Simulation summary

## LaTiOsO6 (No. 149)
r2SCAN shifted to the HSE06 gap results
long-wavelength limit of the optical refractive index n_∞: 2.22
electronic dielectric constant: 4.93
n at 589 nm: 2.32
long-wavelength Δn: 0.097
birefringence value (Δn) at λ = 589 nm: 0.099
Abbe number V_d: 12

## CaBi6O4(AsO4)4 (No. 2)
r2SCAN shifted to the HSE06 gap results
long-wavelength limit of the optical refractive index n_∞: 2.07
electronic dielectric constant: 4.27
n at 589 nm: 2.12
long-wavelength Δn: 0.039
birefringence value (Δn) at λ = 589 nm: 0.045
Abbe number V_d: 28

## Cs5BiO (No. 71)
r2SCAN+rVV10 shifted to the HSE06 gap results
long-wavelength limit of the optical refractive index n_∞: 2.60
electronic dielectric constant: 6.75
n at 589 nm: 2.95
long-wavelength Δn: 0.085
birefringence value (Δn) at λ = 589 nm: 1.000
photon energy at which the direct absorption coefficient reaches 1 μm⁻¹: 1.04 eV

## NaPuO(AsO4) (No. 15)
r2SCAN shifted to the HSE06 gap results
long-wavelength limit of the optical refractive index n_∞: 1.83
electronic dielectric constant: 3.35
n at 589 nm: 1.89
long-wavelength Δn: 0.293
birefringence value (Δn) at λ = 589 nm: 0.384
Abbe number V_d: 15